Calculated properties

Formula; Space group; Theory; Remark; E − E(P21/c) [meV atom⁻¹]
cubic HfO2; Fm-3m, no. 225; optB88-vdW; doubtful: it includes the strain energy of another functional's geometry; 78.81